DFT results

gas-phase dissociative ionization e⁻ + GeH2Ph → GeHPh + H⁺ + 2 e⁻ by ωB97M-V//ωB97X-D3(BJ) (remark: not checked against measurements) → reaction threshold energy from thermochemistry at 0 K 15.68 eV